Calculated properties

[PBE] hexagonal In5Ta6 (space group P63/mmc, #194), neutral missing In atom (next to 8 Ta), 44-atom cell: mean radial displacement of the defect's first coordination shell (positive outward) = -0.353 Å, largest atomic shift in the host crystal = 0.931 Å
[r²SCAN] NaNCO (space group R3m), neutral Na vacancy, 52-atom cell: mean radial displacement of the defect's first coordination shell (positive outward) = 0.348 Å, largest atomic shift in the host crystal = 0.465 Å
[r²SCAN] GaAlAs2 (space group R3m), neutral As vacancy (next to 4 Ga), 32-atom cell: mean radial displacement of the defect's first coordination shell (positive outward) = -0.116 Å, largest atomic shift in the host crystal = 0.382 Å
[r²SCAN] tetragonal CrTi3N4 (space group P4/mmm, #123), neutral missing Cr atom, 32-atom cell: mean radial displacement of the defect's first coordination shell (positive outward) = 0.075 Å, largest atomic shift in the host crystal = 0.099 Å